Computed values

| Formula | Space group | Case | experimental value | Method | Calculated band gap [eV] |
|---|---|---|---|---|---|
| Zr2IrAuSn2 | R3m | - | - | r2SCAN | 1.30 |
| Cd₂F₆Hg | P3̄m1 | +3% biaxial strain in (0001), no Poisson relaxation | - | HSE06@PBE | 3.88 |
| NbO₆RuSr₂ | I4/m | -1.5% biaxial strain in (001), no Poisson relaxation | - | PBEsol | 0.00 |
| IrTaZnZr | P4mm | - | - | rev-vdW-DF2 | 0.00 |
| O₆Pb₂SnTi | R3m | - | - | GW (G0W0@PBE) | 3.59 |
| SeTeW | P3m1 | - | - | HSE06 | 0.90 |
| PbSeTeZn | P3m1 | - | - | GLLB-SC | 0.98 |
| FeMnNi₅Pd | P4/mmm | -0.75% (001) biaxial strain | - | LDA | 0.00 |
| AlGaIn₂N₄ | Cm | - | - | GW (G0W0@PBE) | 1.31 |
| MoSeTe | R3m | +1.2% (0001) biaxial strain | - | GW (G0W0@PBEsol) | 0.80 |
| Ba₂O₆SnTi | P4/mmm | - | - | TPSS | 2.58 |
| O₈Ru₂TiW | P2/m | -1.5% [001] uniaxial strain | - | r2SCAN | 0.00 |
| PSe₃Sr | P2₁/c | -1.5% (001) biaxial strain | - | WC | 2.21 |
| LaO₃Y | P3m1 | - | - | HSE06@PBE | 5.83 |
| GePt₂SiTi₂ | R3m | +2% (112̄0) biaxial strain | - | PW91 | 0.70 |
| Cd₂Mg₅O₇ | C2/m | - | - | PBEsol | 1.59 |
| MoSTe | R3m | - | - | revPBE | 0.35 |
| Ag2Cu2TeO6 | C2/m | - | - | revPBE+D3(BJ) | 0.73 |
| NaNbO3 | R3m | - | NaNbO3 (Pbcm): band gap 3.4 eV (approximate typical value) | PBE0@PBE | 4.94 |
| BIn₅N₆ | Pmm2 | - | - | B3LYP | 0.89 |
| Ge₃Se₄Sn | - | two-dimensional structure, biaxial in-plane strain ε = +0.8% | - | PBE+SOC | 1.17 |
| Ga₂InN₄Y | I4̄m2 | same cell size and shape as YSc₂InN₄ | - | r2SCAN+SOC | 0.16 |
| GeO₄Zr | P4̄m2 | - | - | PW91 | 0.90 |
| MgP₂Si | Pna2₁ | - | MgP2Si (chalcopyrite, I-42d): band gap 2.03 eV | HSE06@PBE | 2.54 |